DFT results

| crystal | symmetry | functional | remark | highest Γ-point phonon frequency [1/cm] |
|---|---|---|---|---|
| KSeO2Cl | P21/m, monoclinic | PBEsol | without LO-TO splitting | 883 |